Crystal; Symmetry; Case; Method; Remark; Result
the aqueous conversion of [La(HO2)2(OH)(H2O)3] (roughly dodecahedral, singlet, ligand bound by 2 O and 2 OH, protonated at coordinated O ×2) to [La(HO2)2(OH)(H2O)5] (capped square antiprismatic, singlet, ligand bound by 1 O and 2 OH, protonated at coordinated O ×2); -; "balanced by liquid water; ligand, in any protonation state: peroxide"; PBE0-D3(BJ)/SMD//B3LYP-D4 with no outer waters; not checked against measurements; standard Gibbs energy change at 25 °C 25.4 kJ/mol
polar orthorhombic (Pca21) Hf0.5Zr0.5O2 with Sc on 9.38% of the cation sites and V on 9.38% of the cation sites; -; stress-free, one Hf13Zr13Sc3V3O64 SQS, homogeneous ferroelectric reversal, oxygen shifting across the cation planes via the Pbcm phase; r2SCAN+rVV10; -; "mean travel of the anions relative to the cations 0.794 Å; effective charge of an anion over its travel -2.01 e"
beta-Ga2O3; C2/m; Sn-Fe pair (Sn(Ga)–Fe(Ga)), charge +1, spin 5/2, on the Ga site with 6 O at a mean 2.00 Å and the Ga site with 6 O at a mean 2.00 Å, about C1 symmetry, nucleus: O with 2 Ga at 1.84 Å and 1 Fe at 1.93 Å, 1.93 Å from the atom with the most spin; DD-PBE0 on HSE06 geometries; -; "isotropic ¹⁷O hyperfine coupling a -16.3 MHz; axial ¹⁷O hyperfine coupling b (A∥ = a + 2b) -2.00 MHz; quadrupole coupling eQVzz/h of ¹⁷O 5.74 MHz; net spin on the atom (in its Voronoi cell) 0.123 electrons"
gaseous Pt(CH3)2CpF; -; -; ωB97X-D3(BJ); -; dipole moment 4.74 D
a perfect crystal of fluorite CoSi2; -; pulled normal to (111) at 0 K with the lateral lattice held and no shear, in its smallest cell, which allows no slip; r2SCAN; "not checked against measurements; a magnetic state lies lower at the highest stress"; ideal tensile strength (the highest normal stress) 39.7 GPa
HfC; Fm-3m; interstitial Ge atom (Ge(i)); RPBE on r2SCAN geometries; "not checked against measurements; it pushes an atom of C off its site"; solution energy (against bulk Ge) 6.56 eV
otherwise H-covered Ge(001) with a (2×1) reconstruction; -; "reaction GeCl3* + H* → GeCl2* + HCl(g) (elimination from an adsorbed fragment; the group's Cl leaves with the other site's H) at neighbouring atoms of two dimers in one row (Ge-GeCl3 and Ge-H), surface cell area 2.56 nm²"; transition-state theory on r2SCAN+rVV10; "not checked against measurements; the products lie above the transition state"; "log10 of the rate constant of crossing the barrier in s⁻¹ (300 °C) -4.0; log10 of the rate constant of crossing the barrier in s⁻¹ (400 °C) -1.3; log10 of the rate constant of crossing the barrier in s⁻¹ (500 °C) 0.7"
amorphous In-Zn oxide (In:Zn = 1:5); -; O atom (bonded to 2 In and 1 Zn at 1.91 to 2.13 Å), defect-free, quenched sample 5; LAK on r2SCAN geometries; "such values missed their lab check; a learned potential made the glass"; quadrupole coupling C_Q of ¹⁷O 4.04 MHz
OH_ads → H_ads + O_ads on the (100) surface of iridium; -; -; rev-vdW-DF2; not checked against measurements; reaction energy (each species adsorbed separately) 0.02 eV
hexagonal GaN; -; Mn-Mg pair (Mn(Ga)–Mg(Ga)), charge +1, spin 1, about Cs symmetry, nucleus: Ga with 4 N at 1.89 to 2.06 Å, 3.24 Å from the atom with the most spin, mean of 2 alike; r2SCAN on HSE06 geometries; -; "quadrupole coupling eQVzz/h of ⁶⁹Ga 29.8 MHz; net spin on the atom (in its Voronoi cell) 0.008 electrons"
HfZrO4; Pc; F-Al pair (F(O)–Al(Hf)), polar orthorhombic phase, Hf and Zr in alternate (001) planes, charge +1, spin 1/2, on the O site with 2 Hf and 1 Zr at a mean 2.11 Å, about C1 symmetry, nucleus: Hf with 7 O at 2.01 to 2.46 Å, 2.46 Å from the atom with the most spin; r2SCAN on HSE06 geometries; "a lower, rearranged state exists; the isotropic part lacks core polarization"; "isotropic ¹⁷⁷Hf hyperfine coupling a -9.03 MHz; axial ¹⁷⁷Hf hyperfine coupling b (A∥ = a + 2b) -0.68 MHz"
anatase-phase TiO2 (space group I41/amd) with 6.25% of the Ti atoms replaced by Si (1.8×10²¹ cm⁻³); -; non-SOC calculation, ordered array of neutral impurities, host at its undoped r2SCAN lattice constants; r2SCAN; not checked against measurements; theoretical band gap of the undoped host 2.548 eV